Q: What does TM give for AgCa2Sr (space group P4mm, tetragonal) (remark: doubtful: it includes the strain energy of another functional's geometry)?
A: The heat of formation is -0.06 eV/atom.

Q: What does SevenNet-l3i5 (machine-learned potential) give for Ba2KAsO5 (space group Immm, orthorhombic)?
A: The heat of formation is -1.97 eV/atom.

Task: estimate the LDA result for BiK3F6 (space group R3, rhombohedral).
Answer: heat of formation -2.83 eV/atom

Q: What does r2SCAN+SOC give for Zn3CuBa (space group I4mm, tetragonal)?
A: The heat of formation is -0.12 eV/atom.

Q: What does PET-OMAD-S+D3(BJ) (machine-learned potential) give for ordered AlP0.8As0.2 (space group I-4m2, tetragonal)?
A: The heat of formation is -0.48 eV/atom.

Q: What does LDA give for ordered K0.5Na0.5SrBr3 (space group R3, rhombohedral)?
A: The heat of formation is -2.30 eV/atom.

Task: estimate the LDA result for CsKNb2O6 (space group R3m) (remark: doubtful: it includes the strain energy of another functional's geometry).
Answer: heat of formation -2.71 eV/atom

Task: estimate the optB86b-vdW result for Pd2VAl (space group P4/mmm, tetragonal) (remark: doubtful: it includes the strain energy of another functional's geometry).
Answer: heat of formation -0.50 eV/atom

Task: estimate the PBEsol result for SnCoLi2S4 (space group I-42m, tetragonal).
Answer: heat of formation -0.71 eV/atom

Q: What does PBEsol give for Mg2PAt (space group I-42d, tetragonal)?
A: The heat of formation is -0.64 eV/atom.

Task: estimate the r2SCAN+SOC result for Al5N2As3 (space group R3m, rhombohedral).
Answer: heat of formation -0.57 eV/atom

Task: estimate the AM05 result for CdPb2SnTe4 (space group P2/m) (remark: doubtful: it includes the strain energy of another functional's geometry).
Answer: heat of formation -0.31 eV/atom

Q: What does r2SCAN give for LuNbO4 (space group Cmcm)?
A: The heat of formation is -3.26 eV/atom.

Task: estimate the r2SCAN result for Sn2GeSi7 (space group R3m) (remark: doubtful: it includes the strain energy of another functional's geometry).
Answer: heat of formation 0.13 eV/atom

Q: What does LDA give for ordered Rb0.75Na0.25I (space group Cmmm, orthorhombic) (remark: doubtful: it includes the strain energy of another functional's geometry)?
A: The heat of formation is -1.68 eV/atom.

Q: What does RPA@r2SCAN give for half-Heusler TiIrSb (space group F-43m)?
A: The heat of formation is -0.85 eV/atom.